At the r2SCAN meta-GGA level, the (10-2) Ca3(AsO4)2 surface (#15) shows a surface energy γ of 0.74 J/m^2.

At the r2SCAN meta-GGA level, the (100) surface of Ta4C3 (Pm-3m) shows a surface energy γ of 1.88 J/m^2.